formula	space group	lab value	method	remark	result
Y6InBiCO	F-43m	-	HSE06	-	ΔH$_f$ -1.1 eV per atom
γ-CuBr	-	band gap = 3.0 eV	GFN1-xTB (tight binding)	-	computed E$_g$ (direct) 2.183 eV
Cs$_2$KLa$_3$Te$_3$Se$_3$	P1, No. 1	-	r2SCAN+D3(BJ)-ATM	doubtful	electron effective mass m* 0.64 m_e
HgMg3STe3	Amm2	-	HSEsol	-	computed VBM–CBM gap 1.3 eV
CSiGe$_2$	Pmm2, No. 25	-	PET-OMat-S (machine-learned potential)	doubtful: it relaxed to a cell whose proportions differ from the given one's by over 8%	ΔH$_f$ 0.4 eV per atom
YAsO$_3$	R3m, No. 160	-	HSE06	-	V/N 17 A^3/atom
TiS2	P42/mnm	-	HISS	doubtful	computed E$_g$ (direct) 0.695 eV
MoPd$_3$	I4/mmm, No. 139	-	r²SCAN	-	lowest optical phonon frequency at Γ (imaginary shown as negative) 139.3 cm⁻¹